Computed values

Compound & Space group & Case & Functional & Result \\
\hline
As$_3$Nb$_2$P$_3$Ta$_3$V & C2, #5 & +4.5% uniaxial strain along [001], other dimensions held & DFT-PBEsol & strain-induced change in total energy 35.77 meV/atom; uniaxial tensile stress (negative in compression) 15.11 GPa \\
AsCaCuF & P4/nmm, #129 & +0.5% uniaxial strain along [100] & PET-OMat-S (machine-learned potential) & strain-induced change in total energy 0.010 meV/atom; uniaxial tensile stress (negative in compression) 0.083 GPa \\
Al$_6$AsN$_2$P$_3$ & P3m1, #156 & +2% biaxial strain in the (0001) plane, other dimensions held & DFT-PBEsol & strain-induced change in total energy 8.902 meV/atom; mean in-plane normal stress in the tension-positive convention 4.100 GPa \\
AlIn$_4$P$_4$Sb & Imm2, #44 & +1.5% biaxial strain in the (001) plane & PET-MAD-S 1.6 (machine-learned potential) & strain-induced change in total energy 3.021 meV/atom; mean in-plane normal stress in the tension-positive convention 1.225 GPa \\
Ge$_6$Se$_3$SnTe$_4$ & R3m, #160 & +1.5% biaxial strain in the (0001) plane & r2SCAN+rVV10 & strain-induced change in total energy 3.329 meV/atom; mean in-plane normal stress in the tension-positive convention 1.380 GPa \\
HfOS (hafnium oxysulfide) & P2$_1$3, #198 & -1.5% uniaxial strain along [001] & DFT-PBEsol & strain-induced change in total energy 1.635 meV/atom; uniaxial tensile stress (negative in compression) -2.318 GPa \\
Ca$_2$Fe$_2$Pb$_2$C (calcium iron lead carbide) & C2/m, #12 & -4.5% biaxial strain in the (001) plane, other dimensions held & PET-OMAD-S (machine-learned potential) & strain-induced change in total energy 34.71 meV/atom; mean in-plane normal stress in the tension-positive convention -6.896 GPa \\
famatinite-type In3GaAs4 & I-42m & -3% uniaxial strain along [001] & PET-OMat-S (machine-learned potential) & strain-induced change in total energy 3.624 meV/atom; uniaxial tensile stress (negative in compression) -1.351 GPa \\
A15 Zr3Au & Pm-3n & -3% biaxial strain in the (110) plane & PET-OMat-S (machine-learned potential) & strain-induced change in total energy 23.74 meV/atom; mean in-plane normal stress in the tension-positive convention -6.249 GPa \\
wurtzite BeO & P63mc & +5.4% shear strain between [11-20] and [1-100] & Tersoff (force field) & strain-induced change in total energy 12.23 meV/atom; σ$_{shear}$ 9.741 GPa \\
Hf$_3$N$_8$Si$_3$ & R3, #146 & +4.5% biaxial strain in the (0001) plane & MS2 & strain-induced change in total energy 33.69 meV/atom; mean in-plane normal stress in the tension-positive convention 8.913 GPa \\
BiP$_2$Sc$_3$ & P6$_3$/mmc, #194 & -4.5% uniaxial strain along [0001], other dimensions held & DFT-r2SCAN & strain-induced change in total energy 21.47 meV/atom; uniaxial tensile stress (negative in compression) -7.177 GPa \\
Ti3Cu4 & I4/mmm & +2.4% biaxial strain in the (001) plane, other dimensions held & PET-OMat-S (machine-learned potential) & strain-induced change in total energy 13.65 meV/atom; mean in-plane normal stress in the tension-positive convention 6.193 GPa \\
BrCl$_5$K$_2$Te & I4mm, #107 & -2.4% uniaxial strain along [100] & PET-OMat-S (machine-learned potential) & strain-induced change in total energy 0.956 meV/atom; uniaxial tensile stress (negative in compression) -0.398 GPa \\
MgBi$_2$O$_6$ (magnesium bismuth oxide) & P4$_2$/mnm, #136 & +2% biaxial strain in the (001) plane & MACE-MPA-0 (machine-learned potential) & strain-induced change in total energy 5.744 meV/atom; mean in-plane normal stress in the tension-positive convention 3.335 GPa \\
CuZnHgBSe4 & I-4 & +0.5% uniaxial strain along [100] & DFT-PBEsol & strain-induced change in total energy 0.109 meV/atom; uniaxial tensile stress (negative in compression) 0.282 GPa \\